Calculated properties

Crystal & System & Method & Remark & Result \\
\hline
CaTiO3 (perovskite, 8 f.u. cell, 1 Nd in place of Ca, 1 Al in place of Ti) & SG P1, 1 SQS cell, unstressed & DD-PBE0 on r²SCAN+rVV10 geometries & not checked against measurements; 4f levels left out & calculated band gap Eg 3.92 eV \\
polar orthorhombic (Pca21) Hf0.5Zr0.5O2 with Sc on 9.38% of the cation sites and V on 9.38% of the cation sites & stress-free, one quasi-random Hf13Zr13Sc3V3O64 cell, uniform polarization reversal through the tetragonal structure & HSE06 on r²SCAN+rVV10 geometries & - & calculated band gap Eg (at the transition state) 3.49 eV \\
a 6-layer stack of WS2 in AbA CaC BcB CaC AbA BcB stacking & sites lettered from the bottom, anions in capitals & DFT-LDA & not checked against measurements & calculated band gap Eg 0.90 eV \\
polar orthorhombic (Pca21) HfO2 with Y on 6.25% of the cation sites and Ta on 6.25% of the cation sites & clamped to the polar phase's (001) plane at -2% biaxial strain, in its own lowest orientation, one quasi-random Hf28Y2Ta2O64 cell & HSE06 on r²SCAN+rVV10 geometries & not checked against measurements & calculated band gap Eg (counting any defect levels) 5.38 eV \\
perovskite BaZrO3 with 1 Zn for Zr and 2 Nb for Zr in 8 formula units & lowest arrangement found, stress-free, space group P4/m & DD-PBE0 on r²SCAN+rVV10 geometries & not checked against measurements; its symmetry isn't settled & calculated band gap Eg 3.95 eV \\
wurtzite AlN with O on 6.25% of the anion sites and compensating vacancies on 2.08% of the cation sites & (0001) film at +2% biaxial strain, Al47N45O3 cell & HSE06 on r²SCAN+rVV10 geometries & this method missed its lab check & calculated band gap Eg (counting any defect levels) 4.41 eV \\
polar orthorhombic (Pca21) ZrO2 with In on 6.25% of the cation sites and compensating vacancies on 1.56% of the O sites & film orientation (001), biaxial strain -2%, one Zr30In2O63 SQS, switching path: uniform, via Pbcm, oxygen through the cation planes & HSE06 on r²SCAN+rVV10 geometries & - & calculated band gap Eg (at the transition state) 4.80 eV \\
polar orthorhombic (Pca21) HfO2 with Mg on 6.25% of the cation sites and W on 6.25% of the cation sites & stress-free, one quasi-random Hf28Mg2W2O64 cell & r2SCAN meta-GGA & not checked against measurements & calculated band gap Eg (counting any defect levels) 2.91 eV \\
polar orthorhombic (Pca21) Hf0.25Zr0.75O2 with Sr on 6.25% of the cation sites and compensating vacancies on 3.12% of the O sites & zero stress, one Zr23Hf7Sr2O62 special quasirandom structure (SQS) & HSE06 on r²SCAN+rVV10 geometries & not checked against measurements & calculated band gap Eg (counting any defect levels) 5.06 eV \\
(Ga, V) co-doped monoclinic ZrO2 (P21/c) with 3.12% Ga and 3.12% V on the cation sites & zero stress, one Zr30GaVO64 special quasirandom structure (SQS) & r²SCAN+rVV10 & not checked against measurements & calculated band gap Eg (counting any defect levels) 2.11 eV \\
a bilayer of HfSSe (Se-Hf-S from the bottom) on HfS2 in AbC BcA stacking & sites lettered from the bottom, anions in capitals, strained to a common lattice & rev-vdW-DF2 & not checked against measurements & calculated band gap Eg 0.48 eV \\
layered hexagonal (held flat) Al0.75Sc0.25N with Zr on 6.25% of the cation sites and compensating vacancies on 2.08% of the cation sites & clamped to the wurtzite phase's (0001) plane at -2% biaxial strain, one quasi-random Al32Sc12Zr3N48 cell & DFT (PBEsol) & the same calculation in HSE06 missed its lab check & calculated band gap Eg (counting any defect levels) 1.55 eV \\
polar orthorhombic (Pca21) Hf0.25Zr0.75O2 with Mg on 3.12% of the cation sites and compensating vacancies on 1.56% of the O sites & zero stress, single Zr24Hf7MgO63 SQS, homogeneous polarization switching via Pbcm, O ions crossing the cation planes & HSE06 on r²SCAN+rVV10 geometries & - & calculated band gap Eg (at the transition state) 4.89 eV \\
bilayer of MoSiGeN4 (N-Si-N-Mo-N-Ge-N from the bottom) on MoSiGeN4 (N-Ge-N-Mo-N-Si-N from the bottom) in AbBcBbA CbBaBbC stacking & stacking written from the bottom layer up, anion sites capitalized & HSE06 on r²SCAN+rVV10 geometries & not checked against measurements & calculated band gap Eg 1.86 eV \\
rutile TiO2 codoped with 2 Y_Ti and 1 W_Ti per 16 f.u. & most stable configuration found, fully relaxed cell, P1 symmetry & DD-PBE0 on r²SCAN+rVV10 geometries & not checked against measurements; the rutile cell can't hold a distortion that may lower it & calculated band gap Eg 3.22 eV \\
bilayer of GaSe-type GaInSe2 (Se-In-Ga-Se from the bottom) on SnSe2 in AbC AccA stacking & bottom-up stacking notation, uppercase anions, strained into a commensurate 1×1 cell & r²SCAN+rVV10 & not checked against measurements & calculated band gap Eg 0.97 eV \\